{"compound": "Cu₃CaSe₃", "space_group": "R3̄", "system": "scandium replacing calcium, 1 in every 4 substituted", "method": "vdW-DF2", "remark": "doubtful: it includes the strain energy of another functional's geometry", "substitution energy [eV]": 0.2}
{"compound": "TaNbV2O10", "space_group": "P1", "system": "neutral O vacancy (site 8 of 10), 28-atom cell", "method": "PBEsol+DMFT", "largest lasting moment of a d shell in the paramagnet [μB]": 0.988, "largest instantaneous moment of a d shell [μB]": 1.638}